Compound; Symmetry; System; Functional; Result
NbVMo2; Fm-3m; -; GGA-PBEsol; "density of states within about 0.2 eV of the Fermi level 0.664 states/eV per atom; mean Fermi velocity 6.855 10⁵ m/s; shear modulus (Hill average) 82.54 GPa; Young's modulus (Hill average) 221.7 GPa; elastic constant C11 399.9 GPa; elastic constant C12 152.6 GPa"
SnGeSeTe; R3m; (010) surface, 8.3 Å film; GGA-PBEsol; surface energy 0.32 J/m2